Computed values

In3AlN4 in Pm, -0.75% biaxial strain in the (100) plane
functional: DFT (PBEsol)
CBM effective mass: 0.07 m₀